Simulation summary

Within r²SCAN+U, FeLaO6Po (space group P-31c, #163) is found to have a magnetization M of 0.00 μB/atom.

CrV5 (space group Cmmm, #65) was studied in r²SCAN + SOC, where its magnetic anisotropy constant K equals 0.056 MJ/m³, its magnetocrystalline anisotropy energy equals 0.014 meV per magnetic atom and its magnetic polarization J (spin only) equals 0.20 T.

Within r²SCAN, AlHf2Rh3 (space group P-3m1, #164) is found to have an absorption cross section per particle volume (C_abs/V) for a small sphere immersed in water, 400 to 700 nm of 15 μm²/μm³ and an absorption cross section per particle volume (C_abs/V) for a small sphere immersed in water, 700 to 1350 nm of 6.9 μm²/μm³.

Within r²SCAN, Au4BiSn3Sr2 (space group P-4m2, #115) is found to have a D_calc of 9.78 g/cm³.